When an O atom (bonded to 2 Ga and 1 Zn; to 3 Ga and 1 Zn without the defect; 3.18 Å from the defect) at an O vacancy (charge +2; the missing O was bonded to 1 In and 2 Ga; nearest metals Ga at 2.2 Å, In at 2.5 Å, Ga at 2.7 Å, Ga at 3.2 Å and In at 3.7 Å) in a-InGaZnO4 (cooling rate 3 K/ps) is calculated with LAK on r2SCAN geometries (remark: such values missed their lab check; a learned potential made the glass; includes a lasting rearrangement of the glass), the nuclear quadrupole coupling constant C_Q of ¹⁷O is -4.58 MHz. When an O atom (bonded to 2 In and 1 Ga; 2.77 Å from the defect) at interstitial H (charge -1; as H on metal; nearest metals Zn at 1.6 Å, In at 2.1 Å, Ga at 2.7 Å, Zn at 2.8 Å and In at 3.2 Å) in In-Ga-Zn oxide (amorphous, 2:1:1 metal atomic ratio) is calculated with r2SCAN (remark: such values missed their lab check; a learned potential made the glass; usually not the lowest form at this charge), the nuclear quadrupole coupling constant C_Q of ¹⁷O is 4.23 MHz and the asymmetry ηQ of the quadrupole coupling tensor is 0.33.